DFT results

At the DD-PBE0 on HSE06 geometries level, a vacancy–Mg defect pair (V$_\text{O}$–Mg$_\text{Zr}$) in baddeleyite (zirconia) (charge +1, spin 1/2, on the O site with 3 Zr at a mean 2.09 Å, about C1 symmetry, nucleus: Zr with 7 O at 2.04 to 2.28 Å, 4.64 Å from the atom with the most spin) (remark: this charge is never the stable one; the isotropic part is numerically unsure by about 3 MHz; the isotropic part lacks core polarization) shows a ⁹¹Zr isotropic hyperfine coupling constant of -2.88 MHz.